{"formula": "free-standing (0001) film of hexagonal La2O3, space group P-3m1, 4 cation layers thick", "case": "1 exchanges of one O for 2 F on each face per 53 Å² cell, 2×2 supercell, hkl referred to 3.9 × 3.9 × 6.1 Å", "xc": "r2SCAN+rVV10", "remark": "not checked against measurements; it may have no barrier to the lower form; only metastable", "magnitude of the lateral cation–anion polar displacement at the film's mid-thickness [Å]": 0.029, "magnitude of the out-of-plane cation–anion polar displacement at the film center [Å]": 0.006}